Computed values

| Compound | Symmetry | System | Method | Remark | WF [eV] |
|---|---|---|---|---|---|
| Ag8Cu | P-31m | (0001) surface, 6.9 Å film | DFT-r2SCAN | doubtful | 4.45 |